Calculated properties

Formula & Symmetry & Method & Remark & Result \\
\hline
Ti6V6Cr2Cu & Fmmm & PBEsol & doubtful: the cell and its end members may not have kept one structure & Ti2V2Cu–Ti2V2Cr mixing energy (I4/mmm endmembers as reference) 6.046 meV atom⁻¹ \\
Sc3In3Ga2N8 & C2/m & HSE06 & - & calculated width of the largest electronic gap close to EF 2.466 eV; calculated HOMO-LUMO energy gap ΔEHL 2.466 eV \\